Calculated properties

Ni6GaSe2 (I4mm) / DFT (r2SCAN) (remark: metallic, and in good metals electrons carry most of the heat) / bulk over shear modulus 2.16 / longitudinal sound speed 5.11 km/s / transverse sound speed 2.74 km/s / mean sound speed 3.06 km/s / Debye temperature 386 K / minimum lattice thermal conductivity 1.1 W/(m K)
SrZn2Al2 (I4/mmm) / DFT (r2SCAN) / absorption of a small sphere in water (400 to 700 nm) 15 μm²/μm³ / absorption of a small sphere in water (700 to 1350 nm) 7.4 μm²/μm³
Pd12Cu6Te (R-3) / DFT (r2SCAN) / states at the Fermi level per eV per atom of its element (Pd 4d) 0.77 / states at the Fermi level per eV per atom of its element (Cu 3d) 0.22 / states at the Fermi level per eV per atom of its element (Te 5s) 0.15 / states at the Fermi level per eV per atom of its element (Te 5p) 0.51
NiAuZn6 (P4/mmm) / DFT (r2SCAN) / theoretical band gap with spin-orbit coupling 0.00 eV